DFT results

We ran DFT (r2SCAN) on a (010)-oriented Pt3Ni4 surface in Immm (3.6-Å-thick slab) and found that its theoretical band gap is 0.00 eV.
We ran SOGGA on layered LiMoO2 in R-3m and found that its theoretical band gap is 0.00 eV.
When La3AuS6 in P-1 is calculated with EV93, the theoretical band gap is 1.18 eV.
We ran hybrid DFT (HSE06) on a film with its surfaces parallel to the (010) planes of Cu2SiS3 (about 11 Å thick, orientation given in the ordered crystal's axes, with oxygen in place of the outermost sulfur) and found that its theoretical band gap is 1.44 eV.
We ran HSEsol on a (110)-oriented Mg4La2PtAg surface in Amm2 (3.9-Å-thick slab) and found that its theoretical band gap is 0.00 eV.
We ran hybrid DFT (HSE06) on a (111) film of NbW (about 7 Å thick, with V for the outermost Nb) and found that its theoretical band gap is 0.00 eV.
When NaLi2Ca6N3Te3 in C2/m is calculated with hybrid DFT (HSE06), the theoretical band gap is 1.26 eV.
When a (010)-oriented Zr2TiIr2In3 surface in Amm2 (19.3-Å-thick slab) is calculated with hybrid DFT (HSE06), the theoretical band gap is 0.00 eV.
We ran hybrid DFT (HSE06) on a (100)-oriented Ni6GeTe2 surface in I4mm (5.5-Å-thick slab) and found that its theoretical band gap is 0.00 eV.
When PdNiF6 in R-3 is calculated with hybrid DFT (HSE06), the theoretical band gap is 3.09 eV.
We ran DFT (r2SCAN) on MoW3O6 in R3 and found that its theoretical band gap is 0.00 eV.
We ran HSE12s on a (010)-oriented TiAlNb2C4 surface in C2/m (4.6-Å-thick slab) and found that its theoretical band gap is 0.00 eV.
When a (010)-oriented La2RuFeSi4 surface in Amm2 (4.2-Å-thick slab) is calculated with PBEsol+DMFT, the theoretical band gap is 0.00 eV.
We ran HISS+SOC on a (001)-oriented Ba2PN3 surface in P-1 (6.3-Å-thick slab) and found that its theoretical band gap is 1.29 eV.
When the (100) surface of SrTcO3 in C2/m (12.2 Å film) is calculated with HISS, the theoretical band gap is 2.17 eV.
When ordered RbMg0.5Zn0.5AuTe2 in C222 is calculated with B3PW91, the theoretical band gap is 2.96 eV.
When a (100)-oriented SrPtGa3 surface in Cmcm (9.4-Å-thick slab) is calculated with DFT (PBEsol), the theoretical band gap is 0.00 eV.
When a (100)-oriented ordered CdS0.2Se0.8 surface in I-4m2 (6.4-Å-thick slab) is calculated with HISS, the theoretical band gap is 2.71 eV.
When a (010)-oriented AuAlS2 surface in P2/c (7.1-Å-thick slab) is calculated with HSE03, the theoretical band gap is 2.36 eV.
When Fe2NiPt in P4/mmm is calculated with DFT (LDA), the theoretical band gap is 0.00 eV.
We ran HISS on a (101)-oriented MgGa2Te4 surface in I-42m (16.1-Å-thick slab) and found that its theoretical band gap is 1.96 eV.
When a (11-20)-oriented LaY2ScIn4 surface in R-3m (13.1-Å-thick slab) is calculated with hybrid DFT (HSE06), the theoretical band gap is 0.00 eV.
When Rb2PdO2 in Immm is calculated with hybrid DFT (HSE06), the theoretical band gap is 3.06 eV.
When a (11-20)-oriented MnFe2Co surface in P-6m2 (4.9-Å-thick slab) is calculated with PBEsol+DMFT, the theoretical band gap is 0.00 eV.